DFT results

[PBEsol ΔSCF on r2SCAN geometries] 2H-MoS2 (P6_3/mmc), (F_{S} + Re_{Mo}) complex, 2H polytype, at the measured lattice, charge 0, atom: Re with 5 S at 2.31 to 2.37 Å and 1 F at 2.94 Å, part of the defect (remark: such values missed their lab check, which had only other elements; the frozen core may make Re's shifts too large): core-level Re 4f binding-energy shift (relative to Re on Mo's site at charge +1) = -1.42 eV